* Zn4S2SeTe (P3m1), P3m1 order with 40% unlike pairs: DFT-r2SCAN (remark: doubtful: it includes the strain energy of another functional's geometry) energy per atom referenced to the P3m1-ordered phase with 20% unlike pairs 0.975 meV per atom
* La2YLuO6 (P3m1), P3m1 atomic arrangement with 10% mixed pairs: DFT-PBE energy per atom referenced to the P3m1-ordered phase with 20% unlike pairs -8.764 meV per atom